compound; space group; theory; me* [m₀]
ordered Cs0.2K0.8Cl; Immm; DFT-r2SCAN; 0.45
AgO5SSc; C2/c; r2SCAN-L; 0.62
SeTe5Zn6; Cm; GLLB-SC; 0.11
Ca2NaOSb; P4/mmm; DFT-r2SCAN; 0.19
LiRuSiTa; F-43m; DFT-PBEsol; 0.34
AgBaHfNaSe4; I-4; DFT-HSE06; 0.55
LiMgTlO3; Imm2; r2SCAN+rVV10; 0.26
F4H2KRb; I422; DFT-PBEsol; 0.54